Simulation summary

| compound | symmetry | method | remark | result | experiment |
|---|---|---|---|---|---|
| CaRhBi2 | No. 129 | r2SCAN+rVV10 | - | average Bader charge of Ca 1.39 e; average Bader charge of Rh -0.71 e; average Bader charge of Bi -0.34 e | - |
| Pt5In2S6 | P21/c | r2SCAN meta-GGA | - | G 22.3 GPa; Young's modulus 60.4 GPa; Poisson's coefficient ν 0.36; density ρ 8.64 g/cm^3; bulk modulus of elasticity 68.4 GPa; universal anisotropy index A^U 1.9 | - |
| Ti3CoNi2 | No. 123 | r2SCAN meta-GGA | - | minimum Ti–Ni interatomic distance 2.52 angstrom; minimum Ti–Co interatomic distance 2.58 angstrom | - |
| C4H3BrN2 | P21/c | r2SCAN+rVV10 | - | average Bader volume of C 9.0 Å^3; average Bader volume of H 6.1 Å^3; average Bader volume of N 15.6 Å^3; average Bader volume of Br 33.8 Å^3 | - |
| ordered Mg0.5Zn0.5Pt2Al | No. 166 | r2SCAN meta-GGA | - | formation energy from the elements -0.9 eV per atom | - |
| Sc6C2Bi3 | I4/mmm | r2SCAN meta-GGA | - | absorptive part of the interband relative permittivity at 3 eV 17; absorptive part of the interband relative permittivity at 5 eV 8.1 | - |
| Sr2ZnSn2 | No. 12 | r2SCAN meta-GGA | - | formation energy from the elements -0.6 eV per atom | - |
| plutonium disilicide (PuSi2) | No. 191 | r2SCAN meta-GGA | - | G 66.2 GPa; Young's modulus 163 GPa; Poisson's coefficient ν 0.23; density ρ 8.85 g/cm^3; bulk modulus of elasticity 98.2 GPa; universal anisotropy index A^U 0.51 | density = 9.18 g/cm³ (β, hexagonal, theoretical density) |
| C24H34N2O2Si2 | No. 2 | r2SCAN+rVV10 | - | G 4.7 GPa; Young's modulus 12.5 GPa; Poisson's coefficient ν 0.32; density ρ 1.28 g/cm^3; bulk modulus of elasticity 11.0 GPa; universal anisotropy index A^U 2.1 | - |
| KNiAs | C2/m | r2SCAN+rVV10 | - | absorptive part of the interband relative permittivity at 3 eV 4.7; absorptive part of the interband relative permittivity at 5 eV 4.2 | - |
| Zn8TeSe7 | F-43m | HSE06 hybrid DFT | - | calculated energy gap including spin-orbit interaction 1.94 eV | - |
| Y7Bi4 | C2/m | r2SCAN+rVV10 | - | formation energy from the elements -0.8 eV per atom | - |
| Pt3V2Se8 | Pbam | r2SCAN meta-GGA | - | energy above hull (E_hull) 56 meV per atom; cohesive energy 4.19 eV per atom; density ρ 7.66 g/cm^3; energy of formation including the spin-orbit interaction -0.598 eV per atom | - |
| Ti4NiC2 | No. 63 | r2SCAN meta-GGA | - | C11 374 GPa; C12 140 GPa; C13 96.3 GPa; C22 329 GPa; C23 124 GPa; C33 338 GPa | - |
| Zr4C2BiP | P-6m2 | r2SCAN meta-GGA | - | ρ × λ (worst axis) 74.8 ×10⁻¹⁶ Ω m² | - |
| NiTeS2 | R-3m | r2SCAN meta-GGA | - | net magnetic moment μ 0.0 μB/atom | - |
| C28H46Ni | No. 2 | r2SCAN+rVV10 | - | μ_0M_s 0.039 T | - |
| C8H20Cu3N2O14P4 | No. 2 | r2SCAN+rVV10 | - | average Bader charge of N -1.14 e; average Bader charge of H 0.21 e; average Bader charge of Cu 1.26 e; average Bader charge of C -0.03 e; average Bader charge of P 3.63 e; average Bader charge of O -1.43 e | - |
| Ti3VC4 | I4/mmm | r2SCAN meta-GGA | - | ρ × λ (worst axis) 13.5 ×10⁻¹⁶ Ω m² | - |
| C12H12BBrCdN8 | No. 85 | r2SCAN+rVV10 | - | C16 0.6 GPa | - |
| NaCe(CO3)2 | Pmc21 | r2SCAN+U | - | average Bader charge of Na 0.90 e; average Bader charge of Ce 2.28 e; average Bader charge of C 2.36 e; average Bader charge of O -1.32 e | - |
| ScFe4B | No. 191 | r2SCAN meta-GGA | metallic, and in good metals electrons carry most of the heat | B/G 1.80; longitudinal sound velocity v_L 6.72 km/s; shear sound velocity 3.80 km/s; average speed of sound 4.23 km/s; Debye temperature T_D 544 K; minimum lattice contribution to the thermal conductivity 1.5 W/mK | - |
| K2CoF6 | No. 225 | r2SCAN+U | - | average Bader volume of K 18.3 Å^3; average Bader volume of Co 6.0 Å^3; average Bader volume of F 14.5 Å^3 | - |
| PbYSbI2 | No. 156 | HSE06 hybrid DFT | - | calculated bandgap energy 1.6 eV | - |